First-principles data

| Formula | Symmetry | Case | measured | Functional | Remark | Result |
|---|---|---|---|---|---|---|
| MgBeSiO4 | Pnma | - | - | r2SCAN, of the electrons alone, at long wavelengths | - | birefringence magnitude 0.040; refractive index n 1.674 |
| Cr4Ti5GeO18 | P-1 | - | - | HSEsol | - | magnetic moment per atom 0.0 μB/atom |
| Sc4In4N | P4/mmm | - | - | DFT (r2SCAN) | - | shear modulus 54 GPa; Young's modulus (Y) 134 GPa |
| RbGdTi2O6 | Cmc21 | - | - | hybrid DFT (HSE06) | - | computed smallest direct gap 4.33 eV; computed band gap with SOC 4.12 eV |
| Hf3Si | P42/n | - | - | DFT (r2SCAN) | - | mean atomic volume 20 Å3/atom |
| Li3CrF6 | R3 | - | - | hybrid DFT (HSE06) | - | formation energy per atom -3.1 eV per atom |
| CaLa4O6 | C2/m | - | - | DFT (r2SCAN) | - | magnetic moment per atom 0.0 μB/atom |
| ordered Mg0.75Hg0.25As4 | C2 | temperature: 300 | - | DFT (r2SCAN) | - | LTC in the direction of easiest heat flow at 300 K from the phonon Boltzmann equation at the r2SCAN level 0.97 W m⁻¹ K⁻¹; average lattice thermal conductivity κ_L at 300 K without isotope scattering (Boltzmann transport equation, r2SCAN) 0.84 W m⁻¹ K⁻¹; four-phonon (4ph) share of scattering among the phonons responsible for heat transport at 300 K from the Peierls–Boltzmann equation in r2SCAN 14.0 %; phonon mean-free-path at a normalised accumulated thermal conductivity of 0.5 at 300 K (Peierls–Boltzmann equation, r²SCAN) 10.1 nm; κ_L along a at 300 K (BTE, r2SCAN) 0.97 W m⁻¹ K⁻¹; lattice thermal conductivity along the b axis at 300 K (BTE, r2SCAN) 0.97 W m⁻¹ K⁻¹ |
| half-Heusler ZrNiSn | F-43m | temperature: 300 | thermal conductivity 9 W/(m K) (MgAgAs type, 298 K, approximate value) | hybrid DFT (HSE06) | - | largest eigenvalue of the κ_l tensor at 300 K (HSE06 + BTE) 18.15 W m⁻¹ K⁻¹; Tr(κ_L)/3 of the isotope-pure crystal at 300 K from the phonon Boltzmann equation with HSE06 20.32 W m⁻¹ K⁻¹; four-phonon scattering rate normalized to the total rate for heat-carrying phonons at 300 K (BTE at the HSE06 level) 4.0 %; cutoff MFP giving half of the total lattice thermal conductivity at 300 K by the BTE with the HSE06 hybrid functional 50.2 nm; lattice thermal conductivity κ_a at 300 K (Boltzmann transport, HSE06 hybrid functional) 18.15 W m⁻¹ K⁻¹; lattice thermal conductivity along the b axis at 300 K from the Boltzmann transport equation with HSE06 18.15 W m⁻¹ K⁻¹ |
| LiBO2 | Pna21 | temperature: 80 | - | Boltzmann equation in r2SCAN | - | lattice thermal conductivity (κ_xx + κ_yy + κ_zz)/3 at 80 K (r2SCAN, BTE) 725.73 W m⁻¹ K⁻¹; lowest directional κ_L at 80 K (r2SCAN, phonon BTE) 630.92 W m⁻¹ K⁻¹; lattice thermal conductivity anisotropy ratio κ_max/κ_min at 80 K (BTE, r2SCAN) 1.26; ⟨Γ/ω⟩ (phonon BTE, r2SCAN, 80 K) 0.00 %; coherence fraction κ_C/(κ_P + κ_C) at 80 K from r2SCAN BTE calculations 0.00 % |
| ReO2 | P42/mnm | - | - | DFT (r2SCAN) | - | magnetic moment per atom 0.0 μB/atom |
| Sm3InS | Pnma | - | - | r2SCAN+rVV10 | 4f moments left out; the magnetic order is undecided | largest atomic magnetic moment 0.10 Bohr magnetons; magnetisation μ_0M 0.08 T; Fermi-level spin polarization magnitude 19 % |
| LuAg3Te3 | R-3 | - | - | r2SCAN+rVV10 | - | crystal density 7.82 g/cc; signed distance to the hull of all other phases (positive above) 23 meV atom⁻¹; cohesion energy 3.65 eV per atom |
| Cu3In2CmO6 | C2/m | - | - | r2SCAN+U | - | mean atomic volume 15 Å3/atom |
| MgTiSb2O8 | Cmm2 | temperature: 300, grain: 20, mass of: Ti, mass: 121.8 | - | Boltzmann equation in PET-MAD, on a structure that the potential relaxed and DFT didn't, with Ti's mass set to 121.8 | - | wave-like tunneling fraction of κ_L at 300 K from the Boltzmann transport equation with a machine learning potential and one element's atomic mass altered 1.59 %; 4ph share of the total scattering rate of heat-carrying phonons at 300 K (phonon BTE with an ML potential, mass substitution on one element) 3.5 %; mean free path Λ_50 at which the normalized cumulative κ_lat reaches 0.5 (BTE with an ML potential, one element's mass modified, T = 300 K) 64.2 nm; κ_L along a at 300 K (MLIP + BTE, one element's mass changed) 13.71 W m⁻¹ K⁻¹; BTE-calculated LTC along the b axis at 300 K using a machine-learned force field with one element assigned a different mass 18.74 W m⁻¹ K⁻¹; κ_lat,c (300 K, BTE, ML potential, mass substitution on one element) 19.86 W m⁻¹ K⁻¹ |
| CoNi2 | P-3m1 | - | - | DFT (r2SCAN) | - | mean atomic volume 11 Å3/atom |
| TiGe7O16 | Cmmm | - | - | DFT (r2SCAN) | - | crystal density 5.94 g/cc; signed distance to the hull of all other phases (positive above) 15 meV atom⁻¹; cohesion energy 5.21 eV per atom |
| Sc3ZrN4 | Cmmm | - | - | DFT (r2SCAN) | - | shear modulus 175 GPa; Young's modulus (Y) 417 GPa |
| MnPo | F-43m | - | - | r2SCAN+rVV10 | - | formation energy per atom -0.2 eV per atom |
| LaPt4Cu | P-6m2 | - | - | DFT (r2SCAN) | - | magnetic moment per atom 0.0 μB/atom |
| Fe2CoNi | Fm-3m | - | - | DFT (r2SCAN) | - | mean atomic volume 11 Å3/atom |
| Nb3VN4 | P-6m2 | - | - | DFT (r2SCAN) | - | bulk modulus B 329 GPa |
| AgGe2SbTe4 | R3m | (12-38) surface | - | r2SCAN+rVV10 | - | surface energy 0.5 J m⁻² |
| ordered Mg0.5Zn0.5S | I-42d | - | - | DFT (r2SCAN) | - | crystal density 3.03 g/cc; signed distance to the hull of all other phases (positive above) 27 meV atom⁻¹; cohesion energy 3.58 eV per atom |
| Rh2WO6 | P-31m | - | - | DFT (r2SCAN) | - | mean atomic volume 10 Å3/atom |
| Si2Se3 | C2 | - | - | DFT (r2SCAN) | - | shear modulus 9 GPa; Young's modulus (Y) 23 GPa |
| LiGa3SnP4 | P63mc | (0001) surface | - | r2SCAN+rVV10 | may be polar | surface energy 0.8 J m⁻² |
| LiCuTiO3 | R3c | - | - | hybrid DFT (HSE06) | without LO-TO splitting | highest Γ-point phonon frequency 762 cm⁻¹ |
| BaLaSbTe | R3m | - | - | hybrid DFT (HSE06) | - | mean atomic volume 39 Å3/atom |
| Ca2GeSe3 | Immm | - | - | r2SCAN+rVV10 | - | computed smallest direct gap 1.64 eV |
| Ce2Ta3V3S12 | P-62m | - | - | DFT (r2SCAN) | - | formation energy per atom -1.5 eV per atom |
| Mn3Co3Ge2Si | P-62m | (10-11) surface | - | DFT (r2SCAN) | - | vacuum work function 4.3 eV |